First-principles data

- magnesium monoxide, (110) surface plane, 7.5 Å thin film: r²SCAN+D4 surface energy per unit area 2.64 J/m^2; vs experiment: MgO (Fm-3m): mean surface energy = 1 J/m² (298 K, in vacuum or inert gas)
- hexagonal N4NbSc2Ta [#187], (11-20) surface plane, 4.6 Å thin film: PBE surface energy per unit area 2.72 J/m^2
- hexagonal CoCu [#187], (11-20) surface plane, 3.7 Å thin film: EAM (force field) surface energy per unit area 2.02 J/m^2
- CoCuSi4 [R-3m], (11-20) surface, 3.9 Å film: BLYP (remark: doubtful: it includes the strain energy of another functional's geometry) surface energy per unit area 0.68 J/m^2
- quartz-type germanium(IV) oxide, (0001) surface plane, 15.2 Å thin film: PBE (remark: doubtful: it includes the strain energy of another functional's geometry) surface energy per unit area 0.69 J/m^2
- tetragonal yttrium vanadate [#141], (100) surface plane, 3.6 Å thin film: PBE+U (remark: doubtful: it includes the strain energy of another functional's geometry) surface energy per unit area 0.60 J/m^2
- aluminium, (001) surface plane, 6.0 Å thin film: PBE surface energy per unit area 0.94 J/m^2; vs experiment: Al (fcc, Fm-3m): mean surface energy = 1.14 J/m²
- AlCu [R-3m], (10-10) surface, 7.1 Å film: WC (remark: doubtful: it includes the strain energy of another functional's geometry) surface energy per unit area 1.08 J/m^2
- orthorhombic CHfN2Zr2 [#71], (001) surface plane, 4.9 Å thin film: SevenNet-l3i5 (machine-learned potential) surface energy per unit area 1.99 J/m^2
- monoclinic cobalt monogermanide [#12], (010) surface plane, 9.3 Å thin film: SevenNet-l3i5 (machine-learned potential) surface energy per unit area 1.38 J/m^2
- tetragonal CoIrRu2 [#139], (100) surface plane, 7.4 Å thin film: PBE surface energy per unit area 2.85 J/m^2
- monoclinic NbO5Ta [#11], (010) surface plane, 9.6 Å thin film: CHGNet 0.3.0+D3(BJ) (machine-learned potential) surface energy per unit area 0.75 J/m^2
- chalcopyrite MgP2Sn, (110) surface plane, 4.2 Å thin film: PBE surface energy per unit area 0.56 J/m^2
- trigonal ClNTi2 [#164], (10-10) surface plane, 5.3 Å thin film: MACE-MPA-0 (machine-learned potential) surface energy per unit area 0.27 J/m^2
- orthorhombic Ga2NbTi [#47], (110) surface plane, 4.5 Å thin film: LDA surface energy per unit area 1.85 J/m^2
- InAl2SbAs2 [Imm2], (100) surface, 10.5 Å film: PBEsol+D3(BJ) (remark: doubtful: it includes the strain energy of another functional's geometry) surface energy per unit area 0.85 J/m^2
- trigonal AlBN2 [#156], (11-20) surface plane, 5.7 Å thin film: r2SCAN (remark: doubtful: it includes the strain energy of another functional's geometry) surface energy per unit area 0.76 J/m^2
- rhombohedral Al2AsGa3P4 [#160], (11-20) surface plane, 7.9 Å thin film: BLYP (remark: doubtful: it includes the strain energy of another functional's geometry) surface energy per unit area 0.65 J/m^2
- trigonal CCr3N3Ta [#156], (11-20) surface plane, 6.9 Å thin film: MACE-MPA-0 (machine-learned potential) surface energy per unit area 1.72 J/m^2
- rhombohedral C2NbTi [#166], (11-20) surface plane, 4.6 Å thin film: PET-OMAD-S (machine-learned potential) surface energy per unit area 3.78 J/m^2
- orthorhombic CoFe [#65], (100) surface plane, 8.3 Å thin film: PET-OMat-S (machine-learned potential) surface energy per unit area 2.67 J/m^2
- LiCoAs [P4/nmm], (100) surface, 9.4 Å film: PBE surface energy per unit area 1.08 J/m^2
- rhombohedral nickel monoaluminide [#166], (11-20) surface plane, 8.2 Å thin film: MACE-MPA-0 (machine-learned potential) surface energy per unit area 1.63 J/m^2
- hcp Tc [P63/mmc], (0001) surface, 8.8 Å film: revPBE (remark: doubtful: it includes the strain energy of another functional's geometry) surface energy per unit area 2.05 J/m^2